When Cu3 Ge2 Zr1 [C2/m, #12] is calculated with r2SCAN meta-GGA, the DOS at the Fermi level is 0.25 per eV per atom.